ωB97M-V//r2SCAN+rVV10 gives the reaction Ru(dmbd)(CO)3 → Ru(dmbd)(CO)2* + CO (neutral ligand's displacement; dmbd = 2,3-dimethylbutadiene) on hydroxylated (0001) surface of α-Al2O3 with a bridging OH density of 15.3 nm⁻² (surface supercell of 1.37 nm²) (remark: not checked against measurements) a reactant adsorption energy (negative if bound) of -0.67 eV, an overall reaction energy, from separated reactants to separated products of 0.36 eV, an energy change from the separated reactants to the separated products, at the energetically preferred site found of 0.20 eV, a reaction energy ΔE, separated reactants → adsorbed products (before desorption) of 0.12 eV and a ΔE_des of the gaseous product of 0.24 eV. r2SCAN+rVV10 predicts that a surface Al atom (bonded to 9 Al, and to O of the adsorbate; 0.2 Å above the adsorbate-free surface's top heavy atom; one of 3 alike) beside intact adsorbed O3 on clean (111) surface of aluminum (surface coverage 0.91 nm⁻²) (remark: at best metastable, as a reacted form is lower) has a length of the shortest aluminum–aluminum bond of 2.75 Å, a length of the longest aluminum–aluminum bond of 2.99 Å and a d(Al–O_ads) of 1.83 Å.